Calculated properties

With ωB97X-D3(BJ), we obtain for gaseous AgCl(CNMe) (name: chloro(methyl isocyanide)silver) a Hirshfeld atomic charge of Ag of 0.28 e, a Hirshfeld atomic charge of Cl of -0.46 e and a Hirshfeld charge on the methyl isocyanide ligand of 0.19 e. With ωB97X-D3(BJ), we obtain for gaseous Ag(PF3)⁻ (singlet, anion of: (trifluorophosphine)silver) a Hirshfeld atomic charge of Ag of -0.68 e and a sum of Hirshfeld atomic charges over the PF₃ ligand of -0.32 e. With ωB97X-D3(BJ), we obtain for gaseous Ag(N2)⁻ (singlet, anion of: (dinitrogen)silver) a Hirshfeld atomic charge of Ag of -0.96 e and a Hirshfeld charge on the dinitrogen ligand of -0.04 e. Calculations on gaseous Ag(O2CH)⁻ (doublet, anion of: (formato)silver) with ωB97X-D3(BJ) yield a Hirshfeld atomic charge of Ag of -0.26 e, a Hirshfeld charge on the formato ligand of -0.74 e, a Hirshfeld atomic spin population of silver of 0.94 and a Hirshfeld spin population on the formato ligand of 0.06. With ωB97X-D3(BJ), we obtain for gaseous Ag(Me-amd) (name: (N,N'-dimethylacetamidinato)silver) a Hirshfeld atomic charge of Ag of 0.39 e and a Hirshfeld charge on the N,N'-dimethylacetamidinato ligand of -0.39 e. With ωB97X-D3(BJ), we obtain for gaseous AgMe (name: methylsilver) a Hirshfeld atomic charge of Ag of 0.25 e and a Hirshfeld charge on the CH₃ ligand of -0.24 e. Calculations on gaseous AgO⁻ (triplet, anion of: silver monoxide) with ωB97X-D3(BJ) yield a Hirshfeld atomic charge of Ag of -0.46 e, a Hirshfeld atomic charge of O of -0.55 e, a Hirshfeld atomic spin population of silver of 0.94 and a Hirshfeld atomic spin population of oxygen of 1.06.